Simulation summary

Calculations on monoclinic Ba$_{5}$Co$_{5}$O$_{13}$F in Cc, no. 9 with r2SCAN+U yield an EFG V$_{zz}$ (F) of 0.68 ×10²¹ V/m² and a η$_{Q}$(F) of 0.28.